Simulation summary

r2SCAN+rVV10 run on (100)-oriented monoclinic BaMnAs2O8 surface in C2/m, 12.1 Å film (remark: not the ground state) finished: IP = 6.93 eV
SG4 run on (100)-oriented orthorhombic SrCaHgAs2 surface in Cmc2_1, 8.7 Å film finished: IP = 3.85 eV
DFT-r2SCAN run on (110)-oriented monoclinic manganese gallate surface in C2/m, 5.7 Å film (remark: not the ground state) finished: IP = 4.66 eV
mTASK run on trigonal HfSn2Se6 in P-31m, 2D slab, 3 layers finished: IP = 6.50 eV
DFT-HSE06 run on (001)-oriented orthorhombic SnGe2 surface in Imma, 12.0 Å film, hydrogen-capped finished: IP = 4.51 eV
DFT-HSE06 run on (010)-oriented monoclinic Sc2Ge2Te5 surface in Cm, 8.8 Å film finished: IP = 5.24 eV
DFT-r2SCAN run on (010)-oriented monoclinic Ag2AuGaF6 surface in C2/m, 4.3 Å film finished: IP = 6.60 eV
DFT-r2SCAN run on SrMnZrN3, (110) film, about 9 Å thick (on the ordered crystal's own axes), with Ca for the outermost Sr (remark: doubtful) finished: IP = 3.27 eV
DFT-PBEsol run on ScTiTaO6 in P42nm, (100) surface, 9.4 Å film finished: IP = 7.72 eV
DFT-HSE06 run on (010)-oriented monoclinic Mg2CdTe3 surface in Cc, 20.5 Å film finished: IP = 6.21 eV
DFT-r2SCAN run on (010)-oriented orthorhombic SrYAgSTe2 surface in Cmcm, 21.4 Å film finished: IP = 3.65 eV
DFT-r2SCAN run on TiGeO4, (100) film, about 9 Å thick (on the ordered crystal's own axes) finished: IP = 7.28 eV